Calculated properties

r²SCAN+rVV10 gives CrNb4S8 (R3m) an E$_f$ of -1.30 eV per atom. r²SCAN+rVV10 predicts that HfFe$_4$As$_4$ (P$\bar{3}$m1, #164) has an E$_f$ of -0.27 eV per atom. DFT-r2SCAN gives Sr2ZnI6 (Pc) an E$_f$ of -1.52 eV per atom. DFT-r2SCAN predicts that Ba$_2$As (R$\bar{3}$m, #166) has an E$_f$ of -1.10 eV per atom. DFT-r2SCAN predicts that NbMn$_6$Os$_3$ (R32, #155) has an E$_f$ of -0.08 eV per atom. DFT-r2SCAN gives Zr3N4 (Cmcm) an E$_f$ of -1.78 eV per atom. DFT-r2SCAN predicts that high-pressure clinoenstatite (MgSiO3) (C2/c) has an E$_f$ of -3.06 eV per atom. As measured, MgSiO3 (enstatite, Pbca) has a formation enthalpy of -1547.8 kJ/mol (298 K). DFT-r2SCAN predicts that Ti6C (R-3) has an E$_f$ of -0.26 eV per atom. r²SCAN+rVV10 predicts that PbFCl-type PrOCl (P4/nmm, #129) has an E$_f$ of -3.44 eV per atom. In experiments on PrOCl (P4/nmm), the formation enthalpy is -242 kcal/mol, or -3.5 eV/atom (298 K). r²SCAN+rVV10 predicts that Ag$_2$TeO$_2$ (P2$_1$, #4) has an E$_f$ of -0.48 eV per atom. DFT-r2SCAN gives Ba$_3$MoOSe$_4$ (P$\bar{1}$, #2) an E$_f$ of -1.97 eV per atom. r²SCAN+U gives IrV$_2$O$_5$ (Pmn2$_1$, #31) an E$_f$ of -1.97 eV per atom. DFT-r2SCAN predicts that Ag$_2$AlO(BO$_3$) (P2$_1$/c, #14) has an E$_f$ of -1.87 eV per atom. r²SCAN+rVV10 predicts that Ni$_3$RuSb$_3$ (Cc, #9) has an E$_f$ of -0.17 eV per atom. DFT-r2SCAN predicts that Cs3Na2Al3TiF18 (R3m) has an E$_f$ of -3.59 eV per atom. DFT-r2SCAN gives HfTi$_{10}$MnB$_{24}$ (Cmmm, #65) an E$_f$ of -1.03 eV per atom. DFT-r2SCAN gives Al$_2$IrO$_6$ (P4$_2$/mnm, #136) an E$_f$ of -2.13 eV per atom. DFT-r2SCAN predicts that Zr$_3$RuO (Cmcm, #63) has an E$_f$ of -1.43 eV per atom. DFT-r2SCAN predicts that Hf$_2$ZrNi$_9$ (P6$_3$/mmc, #194) has an E$_f$ of -0.47 eV per atom. r²SCAN+rVV10 gives Ag$_2$S$_2$O$_5$ (C2, #5) an E$_f$ of -0.93 eV per atom. DFT-r2SCAN gives Pt$_3$C (P$\bar{3}$m1, #164) an E$_f$ of 0.12 eV per atom. r²SCAN+rVV10 gives La$_4$NiSb$_5$ (P4mm, #99) an E$_f$ of -1.17 eV per atom. r²SCAN+rVV10 gives HfSiF$_8$ (P$\bar{1}$, #2) an E$_f$ of -3.72 eV per atom. DFT-r2SCAN predicts that TiSi2N4 (I-42d) has an E$_f$ of -1.23 eV per atom.